Calculated properties

reaction MoH2Cp2* → MoHCp2* + H* on Mo(321) precovered with 1.8 (Cp) per nm², 1.67 nm² of surface per periodic cell
functional: rev-vdW-DF2
Mo–H distance in the transition state, breaking bond: 2.10 angstrom
TS imaginary mode frequency with a frozen slab (absolute value): 386 cm-1
net Bader charge of the adsorbate at the transition state: -1.71 e
ZPE correction to the forward barrier: -0.04 eV